crystal & space group & case & method & remark & result \\
\hline
intermediate IM1 of aqueous-phase Si–N cleavage by HF in the Si3N4 model cluster Si(NH₂)₂(OH)-N(SiH₃)₂ & - & 3 further explicit waters, etchant at 1 mol/L, associative path; at this point: adduct & ωB97M-V/SMD//B3LYP-D4 & - & Si-N Wiberg bond order (bond to the leaving group) 0.66; intrinsic atomic orbital charge on the central Si 1.81 e; intrinsic atomic orbital charge on the leaving N -1.34 e; Si-F Wiberg bond order (new bond) 0.50 \\
a-HfO₂ slab with 6.7 surface OH per nm² & - & reaction O-H* + HfCpCl3 → O-Hf(C5H5)Cl2* + HCl (HfCpCl3 = trichloro(cyclopentadienyl)hafnium) at a full inhibitor layer of bis(dimethylamino)dimethylsilane (bound by SiMe2(NMe2)2 + H* → SiC4H12N* + C2H7N; 1.7 per nm²), in-plane cell area 1.19 nm², pressure of the gas 10 Pa & transition-state theory on r²SCAN+rVV10 & not checked against measurements; from a constrained structure, not a true saddle; one patch of a glass that a learned potential made; with estimated vibrations & log10 of the net rate per site in s⁻¹, ignoring competing reactions (150 °C) -8.9; log10 of the net rate per site in s⁻¹, ignoring competing reactions (250 °C) -7.1; log10 of the net rate per site in s⁻¹, ignoring competing reactions (350 °C) -5.9 \\
zinc-blende ZnS(110), with one H2S for each top Zn, a third of them split into SH and H & - & surface S atom (bonded to H and Zn, and to Hf of the adsorbate; 0.1 Å below the adsorbate-free surface's top heavy atom) beside the adsorbed product of the step S-H* + Hf(NMe2)4 → S-Hf(NMe2)3* + HNMe2, coverage 0.82 per nm² & HSE06 ΔSCF on r²SCAN+rVV10 geometries & its lab check passed, but had no case like this; the surface is metastable, as it has a lower form; the product may have lower forms & core-level S 2p3/2 binding energy (from the vacuum level of the adsorbate-free surface, calibrated to one measured line) 167.21 eV; core-level S 2p3/2 binding-energy shift (relative to the substrate's own line) 0.85 eV \\
3C-SiC & F-43m & Co on Si's site & DD-RSH-CAM & a charge may not be stable; this method missed its lab check on levels & zero phonon line (electron capture at charge +1) 1.59 eV; relaxation energy (electron capture at charge +1) 0.29 eV; mean phonon energy (electron capture at charge +1) 81 meV; lower bound on the Huang Rhys factor (electron capture at charge +1) 3.6; classical barrier to nonradiative capture (electron capture at charge +1) 1.45 eV; emission peak if radiative (electron capture at charge +1) 1.30 eV \\
CoSi & P2₁3 & Ni substituting for Co & PBEsol + defect scattering theory & not checked against measurements; only the initial slope, as a whole at.% may add far less; may not be converged with the cell's size & residual resistivity in the dilute limit 57.5 μΩ cm per at.% \\
amorphous Ga-Zn-O with Ga:Zn = 1:5 & - & Zn atom (with a share of the trapped electrons; neighbours O at 1.92 and 2.00 Å; nearest metal Ga at 2.34 Å; 4.21 Å from the defect) at an O vacancy holding one H (charge -1; as H on metal; the missing O was bonded to 2 Ga and 1 Zn; nearest metals Ga at 1.7 Å, Zn at 1.8 Å, Ga at 2.5 Å, Zn at 3.1 Å and Zn at 3.3 Å) & DFT-r2SCAN & not checked against measurements; a learned potential made the glass; metals trap two of the electrons, and in HSE06 such forms are almost never as stable as charge +1; without the cell's charged background, about 0.2 eV higher per unit of positive charge; with the core hole its sign may differ & initial-state Zn 1s binding-energy shift (relative to its element's mean in the defect-free film) 1.17 eV; initial-state Zn 1s binding-energy shift (relative to the same atom without the defect) 0.57 eV \\
atomic I adsorbed on Co(0001) & - & - & RPBE//rev-vdW-DF2 & the same calculation in rev-vdW-DF2 missed its lab check on binding energies & harmonic free energy of adsorption at 10 Pa (200 °C) -1.58 eV; harmonic free energy of adsorption at 10 Pa (300 °C) -1.38 eV; harmonic free energy of adsorption at 10 Pa (400 °C) -1.17 eV \\
trimethylsilylated α-cristobalite SiO₂(101) (2.4 OSiMe3/nm², 2.4 OH/nm²) & - & surface O atom (bonded to H and Si, and to Al of the adsorbate; 3.4 Å below the adsorbate-free surface's top heavy atom) beside intact adsorbed AlEt3, surface coverage 0.61 nm⁻² & r²SCAN on r²SCAN+rVV10 geometries & one of several forms of this termination & Bader charge of O (ground state) -1.53 e; Bader charge of O (with the core hole, counting its charge) -1.06 e \\